Computed values

cubic Laves phase LaAl2 (Fd-3m) by r2SCAN+rVV10, Reuss's bound at 300 K → bulk modulus in the Reuss approximation at T = 300 K from the r2SCAN meta-GGA 68.8 GPa [lab value: bulk modulus = 69 GPa]
Zr5C3N2 (R-3m, No. 166) by r2SCAN, Reuss's bound at 300 K → bulk modulus in the Reuss approximation at T = 300 K from the r2SCAN meta-GGA 234.9 GPa
NiPdTe (Pnma) by r2SCAN, Reuss's bound at 300 K → bulk modulus in the Reuss approximation at T = 300 K from the r2SCAN meta-GGA 118.1 GPa
La6UO12 (R-3, No. 148) by r2SCAN, Reuss's bound at 300 K → bulk modulus in the Reuss approximation at T = 300 K from the r2SCAN meta-GGA 122.1 GPa
ZrTi2Ga4 (I4/mmm, No. 139) by r2SCAN, Reuss's bound at 300 K → bulk modulus in the Reuss approximation at T = 300 K from the r2SCAN meta-GGA 116.7 GPa
Ti4Ta2C5 (C2/m, No. 12) by r2SCAN, Reuss's bound at 300 K → bulk modulus in the Reuss approximation at T = 300 K from the r2SCAN meta-GGA 221.9 GPa
Bi6WO12 (R-3, No. 148) by r2SCAN+rVV10, Reuss's bound at 300 K → bulk modulus in the Reuss approximation at T = 300 K from the r2SCAN meta-GGA 75.2 GPa
TiNiIr2 (P4/mmm, No. 123) by r2SCAN, Reuss's bound at 300 K → bulk modulus in the Reuss approximation at T = 300 K from the r2SCAN meta-GGA 270.6 GPa